DFT results

Task: estimate the DFT-LDA result for ordered InBr₀.₅I₀.₅(010) [No. 38] (d_slab = 9.3 Å).
Answer: electron affinity 3.87 eV

Q: What does DFT (PBE) give for beta-Sn₃N₄(0001) [No. 176] (d_slab = 6.9 Å)?
A: The mean distance to the nearest neighbour is 2.016 Å, the distance between the film's outermost nuclei is 5.979 Å and the shortest distance between two atoms is 1.979 Å.

Q: What does SCAN give for spinel In₂CdO₄?
A: The theoretical widest gap near the Fermi level is 1.462 eV and the theoretical gap between filled and empty levels is 1.462 eV.

Task: estimate the DFT (PBEsol) result for ordered KCl₀.₅Br₀.₅ [No. 166].
Answer: lattice constant a 4.522 Å, lattice constant c 22.21 Å, density 2.451 g/cm³, mean distance to the nearest neighbour 3.176 Å and shortest distance between two atoms 3.150 Å